Calculated properties

* O at the coincidence interface of Cu(111) with two sheets of 2H-MoS2, one solute atom per 1.04 nm², matched at 19:12 surface cells, rotated by 6.6°, MoS2 strained by -0.2% and -0.2%: r2SCAN+rVV10 (remark: the same calculation in r2SCAN missed its lab check; an idealized interface, with no sites tried inside the MoS2; includes a transfer of charge that parted faces wouldn't have) Rice-Wang change in cleavage work per impurity atom (negative when embrittling), impurity left on the MoS2 side of the cleaved interface 0.31 eV, change in Griffith work of interfacial separation due to the solute, per unit area, solute on the MoS2 free surface after cleavage 0.05 J m-2
* gaseous Co(CO)2(NO)(OH2), name: aquadicarbonyl(nitrosyl)cobalt: binary-encounter-Bethe (BEB) theory on G0W0 levels//ωB97X-D3(BJ) (remark: not checked against measurements; spin-contaminated) total ionisation cross section σ_ion for 50 eV electrons 14.0 Å², total ionisation cross section σ_ion for 70 eV electrons 15.7 Å², total ionisation cross section σ_ion for 100 eV electrons 16.3 Å², total ionisation cross section σ_ion for 200 eV electrons 14.4 Å², total ionisation cross section σ_ion for 500 eV electrons 9.39 Å², total ionisation cross section σ_ion for 1000 eV electrons 5.96 Å²
* C on Ga's site near the interface of Al2O3 on GaN(0001), 3.3 Å into the GaN from interface 1, the Ga face, (0001), of GaN against Al2O3: r²SCAN (remark: one site in one model; one charge is only metastable; the same calculation in HSE06 missed its lab check) (+2/+1) charge transition level above the VBM of GaN -0.03 eV, (+1/0) charge transition level above the VBM of GaN 2.47 eV, (+1/-1) charge transition level above the VBM of GaN 2.50 eV, (0/-1) charge transition level above the VBM of GaN 2.54 eV
* gas-phase reaction SiHI2N(CH3)2 + HI → SiI3N(CH3)2 + H2: ωB97X-D3(BJ) distance between the Si and H atoms of the reacting bond in the first reactant 1.47 Å, Mayer bond order (MBO) of the reactive Si–H bond in the first reactant 0.95, q(Si) (Hirshfeld, reactant 1) 0.29 e, H–I bond length (reacting bond, second reactant) 1.61 Å, MBO(H–I) for the reacting bond in the second reactant 0.99